Relaxed structures from a DFT study of Sn on Al's site at the intrinsic stacking fault on (111) in AlN (F-43m)

They can include metastable forms, forms that only their symmetry keeps from distorting, and reference structures, such as a clean host or a free molecule. Many lattices were held, and may come from another functional. Learned potentials proposed many of the starting structures, and made any amorphous part.

A periodic cell with the fault and a point defect at one site (131 Al, 132 N and 1 Sn atoms, charge +1), relaxed in r2SCAN:
264
Lattice="9.2651 -5.3492 0 0 10.6984 0 0 0 27.6933" pbc="T T T"
Al 4.633 -2.676 0.012
Al 7.721 -2.675 0.012
Al 0.001 0 0.011
Al 3.089 -0.001 0.011
Al 6.176 0 0.011
Al 1.544 2.674 0.011
Al 4.633 2.674 0.011
Al 7.722 2.674 0.012
Al 0 5.349 0.012
Al 3.089 5.348 0.011
Al 6.177 5.349 0.012
Al 1.544 8.023 0.012
N 7.72 -2.675 1.911
N 0.002 0 1.908
N 3.089 -0.001 1.909
N 6.175 0 1.908
N 1.544 2.674 1.909
N 4.633 2.674 1.909
N 7.722 2.675 1.911
N -0.001 5.349 1.911
N 3.089 5.347 1.908
N 6.178 5.349 1.911
N 1.544 8.022 1.911
N 4.633 8.022 1.911
Al 6.177 -3.567 2.529
Al 1.545 -0.893 2.524
Al 4.633 -0.893 2.524
Al 7.718 -0.89 2.524
Al 0 1.783 2.524
Al 3.089 1.782 2.523
Al 6.177 1.783 2.524
Al 1.544 4.457 2.524
Al 4.633 4.457 2.524
Al 7.724 4.459 2.524
Al 0 7.132 2.529
Al 3.089 7.128 2.524
N 6.177 -3.567 4.431
N 1.547 -0.893 4.426
N 4.631 -0.893 4.426
N 7.714 -0.888 4.424
N 0.001 1.785 4.426
N 3.089 1.783 4.426
N 6.176 1.785 4.426
N 1.543 4.456 4.426
N 4.634 4.456 4.426
N 7.729 4.462 4.424
N 0 7.132 4.431
N 3.089 7.123 4.424
Al 7.723 -4.456 5.045
Al 6.174 -1.783 5.045
Al 9.256 -1.778 5.03
Al 1.543 0.89 5.034
Al 4.634 0.89 5.034
Al 7.719 0.893 5.045
Al 3.089 3.567 5.034
Al 6.186 3.571 5.03
Al 1.544 6.237 5.045
Al 4.634 6.237 5.045
Al 0.003 8.916 5.045
Al 3.089 8.904 5.03
N 7.728 -4.452 6.948
N 6.168 -1.78 6.948
N 9.245 -1.772 6.929
N 1.548 0.893 6.946
N 4.629 0.893 6.946
N 7.714 0.897 6.948
N 3.089 3.561 6.946
N 6.197 3.577 6.929
N 1.543 6.231 6.948
N 4.634 6.231 6.948
N 0.009 8.918 6.948
N 3.089 8.892 6.929
Al 3.089 -0.032 7.507
Al 1.517 2.69 7.507
Al 4.66 2.69 7.507
Al 7.711 -2.67 7.562
Al 0.001 0 7.565
Al 6.176 0 7.565
Al 9.256 0.006 7.562
Al 7.731 2.68 7.562
Al 3.089 5.347 7.565
Al 6.186 5.355 7.562
Al 1.544 8.012 7.562
Al 4.633 8.012 7.562
N 3.088 -0.138 9.416
N 1.425 2.743 9.416
N 4.752 2.743 9.416
N 7.7 -2.664 9.463
N 0.009 0.005 9.469
N 6.168 0.005 9.469
N 9.245 0.012 9.463
N 7.742 2.685 9.463
N 3.088 5.339 9.469
N 6.197 5.362 9.463
N 1.543 8 9.463
N 4.634 8 9.463
Al 6.177 -3.566 10.097
Al 9.204 -3.571 10.102
Al 4.667 -0.943 10.101
Al 7.716 -0.889 10.099
Sn 3.088 1.783 10.092
Al 6.239 1.778 10.101
Al 1.517 4.513 10.101
Al 4.66 4.513 10.101
Al 7.726 4.46 10.099
Al 0 7.132 10.097
Al 3.088 7.126 10.099
Al 1.509 9.755 10.101
N 6.177 -3.566 11.989
N 1.544 -0.89 11.988
N 4.633 -0.89 11.988
N 7.721 -0.892 11.99
N 0.002 1.782 11.988
N 6.175 1.782 11.988
N 1.546 4.457 11.988
N 4.631 4.457 11.988
N 7.72 4.457 11.99
N 0 7.132 11.989
N 3.088 7.133 11.99
N 3.088 1.783 12.132
Al 6.182 -1.787 12.631
Al 9.263 -1.782 12.631
Al 7.727 0.889 12.631
Al 6.179 3.567 12.631
Al 9.26 3.562 12.631
Al 1.543 6.247 12.631
Al 4.634 6.247 12.631
Al 7.715 6.238 12.631
Al 3.088 8.913 12.631
Al 1.506 0.87 12.673
Al 4.67 0.87 12.673
Al 3.088 3.61 12.673
N 7.721 -4.457 14.506
N 3.088 -1.782 14.507
N 6.176 -1.783 14.506
N 1.538 0.888 14.531
N 4.639 0.888 14.531
N 7.721 0.892 14.506
N 0.001 3.566 14.507
N 3.088 3.574 14.531
N 6.176 3.566 14.507
N 1.544 6.24 14.506
N 4.633 6.24 14.506
N 0 8.915 14.506
Al 6.177 -3.566 15.136
Al 9.258 -3.563 15.147
Al 4.633 -0.899 15.147
Al 7.72 -0.891 15.136
Al 3.088 1.783 15.147
Al 6.183 1.786 15.147
Al 1.538 4.462 15.147
Al 4.638 4.462 15.147
Al 7.722 4.458 15.136
Al 0 7.132 15.136
Al 3.088 7.131 15.136
Al 1.543 9.8 15.147
N 6.177 -3.566 17.012
N 9.263 -3.565 17.019
N 4.632 -0.894 17.019
N 7.72 -0.891 17.013
N 3.088 1.783 17.019
N 6.179 1.784 17.019
N 1.542 4.459 17.019
N 4.635 4.459 17.019
N 7.721 4.458 17.013
N 0 7.132 17.012
N 3.088 7.132 17.013
N 1.544 9.804 17.019
Al 6.178 -1.784 17.641
Al 9.263 -1.782 17.644
Al 1.543 0.891 17.642
Al 4.634 0.891 17.642
Al 7.722 0.891 17.641
Al 3.088 3.567 17.642
Al 6.179 3.567 17.644
Al 9.264 3.565 17.641
Al 1.544 6.242 17.641
Al 4.633 6.242 17.641
Al 7.72 6.24 17.641
Al 3.088 8.913 17.644
N 7.72 -4.458 19.528
N 3.088 -1.784 19.529
N 6.177 -1.784 19.528
N 1.544 0.891 19.528
N 4.633 0.891 19.528
N 7.722 0.891 19.528
N 0 3.566 19.529
N 3.088 3.566 19.528
N 6.177 3.566 19.529
N 1.544 6.241 19.528
N 4.633 6.241 19.528
N -0.001 8.915 19.528
Al 4.633 -2.674 20.16
Al 7.721 -2.675 20.16
Al 0 0 20.16
Al 3.088 0 20.16
Al 6.177 0 20.159
Al 1.544 2.675 20.16
Al 4.633 2.675 20.16
Al 7.721 2.674 20.16
Al 0 5.349 20.16
Al 3.088 5.35 20.159
Al 6.176 5.349 20.16
Al 1.544 8.024 20.16
N 4.633 -2.675 22.049
N 7.721 -2.675 22.049
N 0 0 22.049
N 3.088 0 22.049
N 6.177 0 22.049
N 1.544 2.674 22.049
N 4.633 2.674 22.049
N 7.721 2.674 22.049
N 0 5.349 22.049
N 3.088 5.349 22.049
N 6.177 5.349 22.049
N 1.544 8.024 22.049
Al 6.177 -3.566 22.677
Al 1.544 -0.892 22.677
Al 4.633 -0.892 22.677
Al 7.721 -0.892 22.677
Al 0 1.783 22.677
Al 3.089 1.783 22.677
Al 6.177 1.783 22.677
Al 1.544 4.458 22.677
Al 4.633 4.458 22.677
Al 7.721 4.458 22.677
Al 0 7.132 22.677
Al 3.088 7.132 22.677
N 6.177 -3.567 24.569
N 1.544 -0.892 24.569
N 4.633 -0.892 24.569
N 7.721 -0.892 24.569
N 0 1.783 24.569
N 3.089 1.783 24.568
N 6.177 1.783 24.569
N 1.544 4.457 24.569
N 4.633 4.457 24.569
N 7.721 4.457 24.569
N 0 7.132 24.569
N 3.088 7.132 24.569
Al 7.721 -4.458 25.192
Al 3.088 -1.784 25.192
Al 6.177 -1.784 25.192
Al 1.545 0.891 25.191
Al 4.633 0.891 25.191
Al 7.721 0.891 25.192
Al 0 3.566 25.192
Al 3.089 3.566 25.191
Al 6.177 3.566 25.192
Al 1.544 6.24 25.192
Al 4.633 6.24 25.192
Al 0 8.915 25.192
N 7.721 -4.458 27.086
N 3.089 -1.784 27.086
N 6.177 -1.784 27.086
N 1.545 0.891 27.085
N 4.632 0.891 27.085
N 7.721 0.891 27.086
N 0 3.566 27.086
N 3.089 3.565 27.085
N 6.177 3.566 27.087
N 1.544 6.24 27.086
N 4.633 6.24 27.086
N 0.001 8.915 27.086

A periodic cell with the fault and a point defect at one site (131 Al, 132 N and 1 Sn atoms, charge +1), relaxed in r2SCAN:
264
Lattice="9.2651 -5.3492 0 0 10.6984 0 0 0 27.6933" pbc="T T T"
Al 7.711 -2.67 -0.001
Al 0.001 0 0.003
Al 6.176 0 0.003
Al 9.256 0.005 -0.001
Al 7.731 2.679 -0.001
Al 3.088 5.347 0.003
Al 6.187 5.355 -0.001
Al 1.544 8.012 -0.001
Al 4.633 8.012 -0.001
N 7.7 -2.664 1.901
N 3.088 -0.137 1.856
N 0.008 0.005 1.908
N 6.169 0.005 1.908
N 9.245 0.012 1.901
N 1.426 2.743 1.856
N 4.751 2.743 1.856
N 7.742 2.685 1.901
N 3.088 5.339 1.908
N 6.197 5.362 1.901
N 1.543 8 1.901
N 4.634 8 1.901
Al 6.177 -3.566 2.537
Al 9.204 -3.571 2.541
Al 4.668 -0.943 2.541
Al 7.716 -0.889 2.538
Sn 3.088 1.783 2.535
Al 6.238 1.778 2.541
Al 1.518 4.513 2.541
Al 4.659 4.513 2.541
Al 7.726 4.46 2.537
Al 0 7.132 2.537
Al 3.088 7.126 2.537
Al 1.509 9.756 2.541
N 6.177 -3.566 4.43
N 1.543 -0.889 4.429
N 4.633 -0.889 4.429
N 7.722 -0.892 4.429
N 0.002 1.781 4.429
N 6.175 1.781 4.429
N 1.547 4.457 4.429
N 4.63 4.457 4.429
N 7.72 4.457 4.429
N 0 7.132 4.43
N 3.088 7.134 4.429
N 3.088 1.783 4.576
Al 6.183 -1.787 5.071
Al 9.264 -1.782 5.07
Al 1.506 0.869 5.117
Al 4.671 0.869 5.117
Al 7.727 0.888 5.071
Al 3.088 3.61 5.116
Al 6.178 3.567 5.07
Al 9.259 3.562 5.071
Al 1.544 6.248 5.071
Al 4.632 6.248 5.071
Al 7.715 6.237 5.071
Al 3.088 8.914 5.07
N 3.088 -1.78 6.955
N 6.179 -1.783 6.956
N 1.537 0.887 6.983
N 4.64 0.888 6.983
N 7.722 0.89 6.956
N 0.003 3.565 6.955
N 3.088 3.575 6.983
N 6.174 3.565 6.955
N 9.263 3.566 6.956
N 1.545 6.243 6.956
N 4.631 6.243 6.956
N 7.72 6.239 6.956
Al 4.633 -2.672 7.594
Al 7.722 -2.676 7.594
Al 3.088 -0.003 7.608
Al 6.186 -0.005 7.608
Al 1.541 2.677 7.608
Al 4.636 2.677 7.608
Al 7.719 2.673 7.594
Al 0.002 5.349 7.593
Al 6.174 5.349 7.594
Al 9.255 5.344 7.608
Al 3.088 5.36 7.608
Al 1.543 8.026 7.593
N 4.633 -2.673 9.479
N 7.722 -2.675 9.479
N 3.088 -0.001 9.489
N 6.181 -0.002 9.488
N 1.543 2.675 9.489
N 4.633 2.675 9.489
N 7.72 2.674 9.479
N 0.002 5.349 9.479
N 6.175 5.349 9.479
N 9.261 5.347 9.488
N 3.088 5.354 9.488
N 1.544 8.026 9.479
Al 6.177 -3.566 10.114
Al 9.264 -3.567 10.12
Al 4.634 -0.892 10.12
Al 7.725 -0.893 10.118
Al 3.088 1.783 10.122
Al 6.178 1.782 10.12
Al 1.544 4.459 10.12
Al 4.632 4.46 10.12
Al 7.717 4.456 10.118
Al 0 7.132 10.114
Al 3.088 7.137 10.118
Al 1.543 9.806 10.12
N 6.177 -3.566 12
N 1.544 -0.892 12.005
N 4.633 -0.892 12.005
N 7.723 -0.893 12.003
N 0 1.783 12.005
N 3.088 1.783 12.006
N 6.177 1.783 12.005
N 1.544 4.458 12.005
N 4.633 4.458 12.005
N 7.719 4.457 12.003
N 0 7.132 12
N 3.088 7.134 12.003
Al 7.72 -4.458 12.633
Al 3.088 -1.782 12.635
Al 6.178 -1.783 12.633
Al 1.544 0.891 12.635
Al 4.633 0.891 12.635
Al 7.722 0.891 12.633
Al 0.001 3.566 12.635
Al 3.089 3.567 12.635
Al 6.176 3.566 12.635
Al 1.544 6.242 12.633
Al 4.633 6.242 12.633
Al -0.001 8.915 12.633
N 7.721 -4.458 14.512
N 3.089 -1.783 14.513
N 6.178 -1.784 14.512
N 1.544 0.891 14.514
N 4.633 0.891 14.513
N 7.722 0.891 14.512
N 0.001 3.566 14.513
N 3.089 3.566 14.514
N 6.177 3.566 14.513
N 1.545 6.241 14.512
N 4.633 6.241 14.512
N 0 8.915 14.512
Al 6.177 -3.566 15.13
Al 1.544 -0.892 15.13
Al 4.633 -0.892 15.13
Al 7.721 -0.892 15.13
Al 0 1.783 15.13
Al 3.089 1.783 15.13
Al 6.177 1.783 15.13
Al 1.545 4.458 15.13
Al 4.633 4.458 15.13
Al 7.721 4.457 15.13
Al 0 7.132 15.13
Al 3.089 7.132 15.13
N 6.177 -3.567 17.012
N 1.545 -0.892 17.012
N 4.633 -0.892 17.012
N 7.721 -0.892 17.012
N 0 1.783 17.012
N 3.089 1.783 17.012
N 6.177 1.783 17.012
N 1.544 4.457 17.012
N 4.633 4.457 17.012
N 7.722 4.457 17.012
N 0 7.132 17.012
N 3.089 7.132 17.012
Al 7.721 -4.458 17.626
Al 3.089 -1.784 17.625
Al 6.177 -1.784 17.625
Al 1.545 0.891 17.625
Al 4.633 0.891 17.625
Al 7.721 0.891 17.625
Al 0 3.566 17.625
Al 3.089 3.566 17.625
Al 6.177 3.566 17.625
Al 1.544 6.24 17.625
Al 4.633 6.24 17.625
Al 0.001 8.915 17.626
N 7.721 -4.458 19.52
N 3.089 -1.784 19.521
N 6.177 -1.784 19.52
N 1.545 0.891 19.519
N 4.633 0.891 19.519
N 7.721 0.891 19.52
N 0 3.566 19.521
N 3.089 3.565 19.519
N 6.178 3.566 19.521
N 1.544 6.24 19.52
N 4.633 6.24 19.52
N 0.001 8.915 19.52
Al 4.633 -2.676 20.14
Al 7.721 -2.675 20.14
Al 0.001 0 20.139
Al 3.089 -0.001 20.139
Al 6.177 0 20.139
Al 1.544 2.674 20.139
Al 4.633 2.674 20.139
Al 7.722 2.674 20.14
Al 0 5.349 20.14
Al 3.089 5.348 20.139
Al 6.177 5.349 20.14
Al 1.544 8.023 20.14
N 7.72 -2.675 22.039
N 0.002 0 22.036
N 3.089 -0.001 22.037
N 6.175 0 22.036
N 1.545 2.674 22.037
N 4.633 2.674 22.037
N 7.722 2.675 22.039
N 0 5.349 22.039
N 3.089 5.346 22.036
N 6.178 5.349 22.039
N 1.545 8.022 22.039
N 4.633 8.022 22.039
Al 6.177 -3.567 22.658
Al 1.545 -0.893 22.653
Al 4.633 -0.893 22.652
Al 7.718 -0.891 22.653
Al 0 1.783 22.653
Al 3.089 1.782 22.652
Al 6.177 1.783 22.653
Al 1.544 4.457 22.653
Al 4.633 4.457 22.653
Al 7.724 4.459 22.653
Al 0 7.132 22.657
Al 3.089 7.128 22.653
N 6.177 -3.567 24.56
N 1.547 -0.893 24.555
N 4.631 -0.893 24.555
N 7.714 -0.888 24.553
N 0.001 1.785 24.555
N 3.089 1.782 24.555
N 6.176 1.785 24.555
N 1.543 4.455 24.555
N 4.634 4.455 24.555
N 7.729 4.461 24.553
N 0 7.132 24.56
N 3.089 7.123 24.553
Al 7.724 -4.456 25.174
Al 6.174 -1.783 25.174
Al 9.256 -1.778 25.16
Al 1.543 0.89 25.164
Al 4.634 0.89 25.164
Al 7.719 0.893 25.174
Al 3.089 3.567 25.164
Al 6.187 3.571 25.16
Al 1.543 6.237 25.174
Al 4.634 6.237 25.174
Al 0.004 8.915 25.174
Al 3.089 8.904 25.16
N 7.728 -4.452 27.078
N 6.168 -1.781 27.078
N 9.246 -1.772 27.06
N 1.548 0.893 27.077
N 4.629 0.893 27.077
N 7.714 0.897 27.078
N 3.089 3.561 27.077
N 6.197 3.577 27.06
N 1.543 6.231 27.078
N 4.634 6.231 27.078
N 0.009 8.918 27.078
N 3.089 8.892 27.06
Al 3.089 -0.032 27.639
Al 1.517 2.69 27.639
Al 4.66 2.69 27.639

A periodic cell with the fault and a point defect at one site (131 Al, 132 N and 1 Sn atoms, charge +1), relaxed in r2SCAN:
264
Lattice="9.2651 -5.3492 0 0 10.6984 0 0 0 27.6933" pbc="T T T"
Al 4.628 -2.672 0.015
Al 7.695 -2.619 0.018
Sn 0.001 0 0.012
Al 3.151 -0.005 0.018
Al 6.178 0 0.014
Al 7.687 2.624 0.018
Al 1.572 2.73 0.018
Al 4.639 2.678 0.014
Al 0.001 5.343 0.014
Al 3.089 5.349 0.014
Al 6.116 5.344 0.018
Al 1.58 7.973 0.018
N 4.634 -2.675 1.906
N 7.724 -2.675 1.906
N 3.088 -0.002 1.906
N 6.178 0 1.907
N 1.543 2.674 1.906
N 4.633 2.674 1.906
N 7.721 2.676 1.906
N 3.089 5.349 1.907
N 6.179 5.347 1.906
N 0.001 5.35 1.906
N 1.546 8.026 1.906
N 0.001 0 2.053
Al 6.176 -3.565 2.547
Al 4.64 -0.895 2.549
Al 7.722 -0.884 2.549
Al 3.091 1.784 2.547
Al 6.172 1.779 2.549
Al 1.545 4.465 2.549
Al 4.627 4.454 2.549
Al 0.001 7.13 2.547
Al 3.095 7.128 2.549
Al 1.584 -0.914 2.591
Al 0.001 1.827 2.591
Al 7.683 4.435 2.591
N 6.18 -3.567 4.432
N 4.634 -0.893 4.434
N 7.722 -0.89 4.434
N 3.087 1.782 4.432
N 6.176 1.783 4.434
N 1.544 4.459 4.434
N 4.632 4.456 4.434
N 0.001 7.135 4.432
N 3.091 7.132 4.434
N 1.552 -0.896 4.458
N 0.001 1.791 4.458
N 7.714 4.453 4.458
Al 7.719 -4.456 5.084
Al 3.098 -1.788 5.084
Al 6.179 -1.783 5.072
Al 1.548 0.893 5.084
Al 4.632 0.89 5.072
Al 7.721 0.893 5.072
Al 0.001 3.576 5.084
Al 3.087 3.566 5.072
Al 6.169 3.561 5.084
Al 1.545 6.243 5.072
Al 4.635 6.239 5.072
Al 0.001 8.912 5.084
N 7.721 -4.457 6.965
N 3.092 -1.785 6.965
N 6.179 -1.784 6.957
N 1.545 0.892 6.965
N 4.632 0.891 6.957
N 7.721 0.893 6.957
N 0 3.57 6.965
N 3.087 3.566 6.957
N 6.174 3.564 6.965
N 1.545 6.242 6.957
N 4.634 6.24 6.957
N 0 8.915 6.965
Al 4.636 -2.677 7.596
Al 7.722 -2.673 7.597
Al 0.001 0 7.599
Al 3.09 -0.001 7.597
Al 6.177 0 7.592
Al 1.544 2.676 7.597
Al 4.63 2.673 7.596
Al 7.72 2.674 7.597
Al 3.089 5.349 7.592
Al 6.176 5.348 7.597
Al 0 5.353 7.596
Al 1.546 8.023 7.597
N 4.634 -2.675 9.483
N 7.721 -2.674 9.484
N 0 0 9.485
N 3.089 0 9.484
N 6.177 0 9.48
N 1.544 2.675 9.484
N 4.631 2.674 9.483
N 7.721 2.674 9.484
N 3.089 5.349 9.48
N 6.177 5.349 9.484
N 0 5.351 9.483
N 1.545 8.024 9.484
Al 6.178 -3.566 10.115
Al 1.545 -0.892 10.115
Al 4.634 -0.892 10.113
Al 7.721 -0.891 10.114
Al 0 1.783 10.115
Al 3.088 1.783 10.115
Al 6.176 1.783 10.114
Al 1.544 4.459 10.113
Al 4.632 4.457 10.114
Al 7.721 4.457 10.115
Al 0 7.133 10.115
Al 3.089 7.132 10.113
N 6.177 -3.566 12.004
N 1.544 -0.892 12.004
N 4.633 -0.892 12.003
N 7.721 -0.891 12.003
N 0 1.783 12.004
N 3.088 1.783 12.004
N 6.177 1.783 12.003
N 1.544 4.458 12.003
N 4.632 4.458 12.003
N 7.721 4.458 12.004
N 0 7.133 12.004
N 3.089 7.132 12.003
Al 7.721 -4.458 12.631
Al 3.089 -1.783 12.63
Al 6.177 -1.783 12.63
Al 1.544 0.892 12.631
Al 4.633 0.891 12.63
Al 7.721 0.892 12.63
Al 0 3.567 12.63
Al 3.088 3.566 12.63
Al 6.177 3.566 12.63
Al 1.545 6.241 12.63
Al 4.633 6.241 12.63
Al 0 8.915 12.631
N 7.721 -4.457 14.513
N 3.089 -1.783 14.512
N 6.177 -1.783 14.512
N 1.545 0.892 14.513
N 4.633 0.892 14.512
N 7.721 0.892 14.512
N 0 3.567 14.512
N 3.089 3.566 14.512
N 6.177 3.566 14.512
N 1.545 6.241 14.512
N 4.633 6.241 14.512
N 0 8.915 14.513
Al 6.177 -3.566 15.126
Al 1.544 -0.891 15.125
Al 4.633 -0.891 15.126
Al 7.721 -0.891 15.126
Al 0 1.783 15.125
Al 3.089 1.783 15.126
Al 6.177 1.783 15.126
Al 1.545 4.458 15.126
Al 4.633 4.458 15.126
Al 7.721 4.458 15.125
Al 0 7.132 15.126
Al 3.089 7.132 15.126
N 6.177 -3.566 17.011
N 1.544 -0.891 17.01
N 4.633 -0.891 17.011
N 7.721 -0.892 17.011
N 0 1.783 17.01
N 3.089 1.783 17.011
N 6.177 1.783 17.011
N 1.545 4.458 17.011
N 4.633 4.458 17.011
N 7.721 4.458 17.01
N 0 7.132 17.011
N 3.088 7.132 17.011
Al 7.721 -4.457 17.619
Al 3.088 -1.783 17.619
Al 6.177 -1.783 17.621
Al 1.544 0.892 17.619
Al 4.633 0.892 17.621
Al 7.721 0.891 17.621
Al 0 3.566 17.619
Al 3.089 3.567 17.621
Al 6.177 3.567 17.619
Al 1.544 6.241 17.621
Al 4.632 6.241 17.621
Al 0 8.915 17.62
N 7.721 -4.458 19.518
N 3.087 -1.782 19.517
N 6.176 -1.783 19.519
N 1.544 0.892 19.518
N 4.634 0.892 19.519
N 7.721 0.891 19.519
N 0 3.564 19.517
N 3.089 3.567 19.519
N 6.179 3.567 19.517
N 1.544 6.24 19.519
N 4.632 6.241 19.519
N 0 8.916 19.518
Al 4.63 -2.673 20.133
Al 7.721 -2.674 20.133
Al 0 0 20.132
Al 3.089 0.001 20.133
Al 6.177 0 20.137
Al 1.545 2.675 20.133
Al 4.635 2.676 20.133
Al 7.722 2.674 20.133
Al 0 5.346 20.133
Al 3.089 5.349 20.137
Al 6.177 5.35 20.133
Al 1.544 8.024 20.133
N 4.626 -2.67 22.032
N 7.72 -2.676 22.034
N 0 0 22.034
N 3.088 0.002 22.034
N 6.177 0 22.039
N 1.546 2.673 22.034
N 4.64 2.679 22.032
N 7.724 2.674 22.034
N 0 5.341 22.032
N 3.089 5.349 22.039
N 6.178 5.352 22.034
N 1.542 8.024 22.034
Al 6.168 -3.561 22.639
Al 1.546 -0.892 22.642
Al 0.001 1.784 22.642
Al 3.098 1.789 22.639
Al 7.72 4.457 22.642
Al 0.001 7.122 22.639
Al 4.631 -0.889 22.651
Al 7.72 -0.894 22.651
Al 6.18 1.784 22.651
Al 1.546 4.455 22.652
Al 4.635 4.46 22.651
Al 3.086 7.133 22.651
N 6.158 -3.555 24.538
N 3.109 1.794 24.538
N 0.001 7.11 24.538
N 1.541 -0.889 24.555
N 4.626 -0.885 24.555
N 7.72 -0.9 24.555
N 0.001 1.779 24.555
N 6.186 1.786 24.555
N 1.547 4.449 24.555
N 4.64 4.464 24.555
N 7.726 4.46 24.555
N 3.081 7.136 24.555
Al 7.695 -4.442 25.117
Al 1.572 0.907 25.117
Al 0.001 8.884 25.117
Al 3.088 -1.782 25.174
Al 6.168 -1.777 25.171
Al 4.643 0.897 25.171
Al 7.721 0.88 25.171
Al 0.001 3.565 25.174
Al 3.099 3.572 25.171
Al 6.179 3.567 25.174
Al 1.546 6.23 25.171
Al 4.623 6.246 25.171
N 7.603 -4.389 27.027
N 1.664 0.96 27.027
N 0.001 8.778 27.027
N 3.081 -1.778 27.079
N 6.158 -1.77 27.072
N 4.655 0.902 27.072
N 7.721 0.868 27.072
N 0.001 3.556 27.079
N 3.109 3.579 27.072
N 6.186 3.571 27.079
N 1.546 6.217 27.072
N 4.612 6.252 27.072
